Compound  Case  Theory  Remark  Lower limit on log10 of the uptake rate on H-terminated Si normalized to that on SiO2 at 150 °C  Lower limit on log10 of the uptake rate on H-terminated Si normalized to that on SiO2 at 250 °C  Upper-bound log10 relative uptake rate on H-passivated Si with respect to SiO2 at 150 °C  Upper-bound log10 relative uptake rate on H-passivated Si with respect to SiO2 at 250 °C
H/Si(100)-(2×1) (1 H per dimer atom) vs a-SiO2 (OH density 4.1 nm⁻²)  initial uptake of tricarbonyl(trimethylenemethane)ruthenium after the inhibitor (dimethylamino)trimethylsilane (100 Pa; a full layer wherever it stays), p_precursor = 10 Pa  transition-state theory on r²SCAN+rVV10 (no better than guessing on published processes)  this method missed its lab check on sticking probabilities; first steps on ideal surfaces, not a film's selectivity; one patch of a glass that a learned potential made; the limits are for a further step that takes 1 s or no time; the reference surface relaxed to a lower form; the slab has a lower form; this approach missed its lab check on selectivity; uptake on H-terminated Si is rough; uptake on SiO2 is rough  16.1  13.5  19.8  18.4